DFT results

## ZrNb2Al in P4/mmm, In substituting for Al, 1 in 8
hybrid DFT (HSE06) results
density of states within about 0.4 eV of the Fermi level: 0.721 states/eV per atom

## YZrHCl in R3m
DFT (r2SCAN) results
computed band gap: 0.00 eV

## PtGaGe (110) surface in F4̄3m, 4.2 Å film
DFT (r2SCAN) results
surface energy: 1.02 J/m2

## Cu₂MnSiSe₄ in I4̄2m, Sb dopant on a Si site, 1 in 4
DFT (PBEsol) results
computed gap between filled and empty levels: 0.000 eV

## Pb2Ti4O9F2 in C2/m
DFT (r2SCAN) results
volume: 12.5 Å³/atom

## AgMnTiS4 in Imma
AM05 results
density of states within about 0.4 eV of the Fermi level: 0.504 states/eV per atom
largest spin moment on one atom: 3.029 μB

## Pd in Fm-3m, Ag substituting for Pd, 1 in 27
DFT (r2SCAN) results
substitution energy: -0.09 eV

## ScInAl₂N₄ in Pmm2, neutral vacancy on the Al sublattice (site 1 of 2), 32-atom cell, from the pure elements
DFT (LDA) results
remark: doubtful: it includes the strain energy of another functional's geometry
defect formation energy: 7.74 eV

## Sc₃SeS₂ (001) surface in Immm, 11.1 Å film
r2SCAN+SOC results
surface energy: 1.25 J/m2

## CrIr₇ in Fm3̄m, Ni dopant on a Cr site, 1 in 4
DFT (r2SCAN) results
remark: doubtful
density of states within about 0.4 eV of the Fermi level: 0.821 states/eV per atom
spin polarisation near the Fermi level: 14.86 %
net spin moment of the cell: 4.561 μB
largest spin moment on one atom: 2.687 μB

## BaUSi₂O₈ in Cmcm, Sb dopant on a Si site, 1 in 4
DFT (r2SCAN) results
net spin moment of the cell: 1 μB
largest spin moment on one atom: 0.186 μB

## MgHgS₂ (110) surface in Pmc2₁, 10.6 Å film
DFT (r2SCAN) results
ionization energy: 6.31 eV